First-principles data

amorphous SiO2 with 4.1 OH per nm², reaction [C2H3O2]* + Mo(NtBu)2(NMe2)2 → NMe2* + [C2H3O2]Mo(NtBu)2(NMe2) (Mo(NtBu)2(NMe2)2 = bis(tert-butylimido)bis(dimethylamido)molybdenum) at a full inhibitor layer of acetic acid (bound by AcOH + OH* → C2H3O2* + H2O; 3.4 per nm²), less one molecule per cell,, 1.45 nm² cell by HSE06-D3(BJ)//r²SCAN+rVV10 (remark: not checked against measurements; an unconfirmed saddle; one patch of a glass that a learned potential made; the slab has a lower form) → energy of the transition state with respect to the separated reactants 0.07 eV, barrier height measured from the adsorbed state 1.09 eV